{"compound": "hexagonal BaSn3O4", "space_group": "P-62c", "system": "Sr_Ba, doped with 25% strontium", "method": "HSE06", "calculated max. energy gap near E_F [eV]": 2.582, "calculated energy gap between occupied and unoccupied states [eV]": 2.582}